Computed values

Task: estimate the PET-OMat-S+D3(BJ) (machine-learned potential) result for perovskite cesium calcium hydride [Pm-3m].
Answer: longitudinal speed of sound in a polycrystal 4.186 km/s, transverse speed of sound in a polycrystal 2.638 km/s and elastic Debye temperature 323.9 K

Q: What does DFT (r2SCAN) give for Ge2 Nb1 Ta2(100) [P4/mbm] (10.2 Å thick layer)?
A: The density of states within about 0.2 eV of the Fermi level is 0.551 states/eV per atom.